junction between Al<sub>0.5625</sub>Ga<sub>0.4375</sub>As<sub>0.75</sub>P<sub>0.25</sub> and In<sub>0.1875</sub>Al<sub>0.125</sub>Ga<sub>0.6875</sub>P, strained to GaAs (110) by HSE06 with spin–orbit coupling -> conduction-band offset (In<sub>0.1875</sub>Al<sub>0.125</sub>Ga<sub>0.6875</sub>P minus Al<sub>0.5625</sub>Ga<sub>0.4375</sub>As<sub>0.75</sub>P<sub>0.25</sub>) 0.034 eV, valence-band offset (Al<sub>0.5625</sub>Ga<sub>0.4375</sub>As<sub>0.75</sub>P<sub>0.25</sub> minus In<sub>0.1875</sub>Al<sub>0.125</sub>Ga<sub>0.6875</sub>P) 0.055 eV, calculated energy gap of Al<sub>0.5625</sub>Ga<sub>0.4375</sub>As<sub>0.75</sub>P<sub>0.25</sub> 1.964 eV, calculated energy gap of In<sub>0.1875</sub>Al<sub>0.125</sub>Ga<sub>0.6875</sub>P 2.052 eV
junction between CaTi<sub>0.25</sub>Zr<sub>0.75</sub>O<sub>3</sub> and YScO<sub>3</sub>, strained to SrTiO<sub>3</sub> (001) by a dielectric-dependent hybrid with spin–orbit coupling -> valence-band offset (CaTi0.25Zr0.75O3 minus YScO3) -0.286 eV, calculated energy gap of CaTi0.25Zr0.75O3 5.051 eV, calculated energy gap of YScO<sub>3</sub> 6.835 eV
I41/amd YSi2(001) on P4/mmm TiAlN2(001) [rock salt (100)] by r2SCAN+rVV10 -> work of separation 1.92 J/m², minimum atom–atom distance between film and substrate 1.98 angstrom, Φ(YSi<sub>2</sub>) − Φ(TiAlN<sub>2</sub>) 2.88 eV
cubic MgAu(110) contact to monoclinic InGa<sub>3</sub>N<sub>4</sub>(010) [wurtzite (11-20)] by r2SCAN+rVV10 with HSE06 band edges (remark: this method failed a lab check: a barrier's change between two metals on one substrate) -> Φ<sub>Bn</sub> 0.87 eV, Φ<sub>Bp</sub> 1.32 eV
IrGe/InP(100) contact by r2SCAN with HSE06 band edges (remark: this method failed a lab check: a barrier's change between two contacts on one III–V crystal; this method failed a lab check: a barrier's change between two nitrides or other such compounds on Si or Ge) -> Φ<sub>Bn</sub> 0.43 eV, Φ<sub>Bp</sub> 0.90 eV
pyrite-type PdAs<sub>2</sub>(100) contact to tetragonal BaTiO<sub>3</sub>(210) by r2SCAN+rVV10 with HSE06 band edges (remark: this method failed a lab check: a barrier's change between two metals on one substrate) -> Φ<sub>Bn</sub> 0.28 eV, Φ<sub>Bp</sub> 3.00 eV
orthorhombic LaScO<sub>3</sub>(001)/tetragonal CuInSe<sub>2</sub>(110) by r2SCAN+rVV10 -> work of separation 1.16 J/m², minimum atom–atom distance between film and substrate 1.93 angstrom, interfacial dipole energy -1.16 eV
CoSi<sub>2</sub>(111)/Be(0001) interface by r2SCAN+rVV10 -> work of separation 2.81 J/m², interfacial work of adhesion (bounded above by 2γ of the metal) 2.81 J/m², Young–Dupré contact angle 66 °, film–substrate separation 1.85 angstrom
TaN(10-11) [P-62m] contact to cubic CsPbF<sub>3</sub>(100) by r2SCAN+rVV10 with HSE06 band edges (remark: this method failed a lab check: a barrier's change between two metals on one substrate) -> Φ<sub>Bp</sub> 1.48 eV
Tc<sub>3</sub>Ta on a SiO<sub>2</sub> substrate by r2SCAN (remark: a learned potential made the glass) -> EWF 4.125 eV, work function of the metal surface exposed by separating the interface 4.193 eV
Pd on a SiO<sub>2</sub> substrate by r2SCAN (remark: a learned potential made the glass) -> EWF 4.822 eV, work function of the metal surface exposed by separating the interface 4.945 eV, unrelaxed work of separation 0.478 J/m²
cubic CdSe(100)/B3 AlSb(100) junction, fit 2 by r2SCAN+rVV10 with HSE06 band edges (remark: this method missed its lab check) -> conduction-band offset (CdSe minus AlSb) -0.95 eV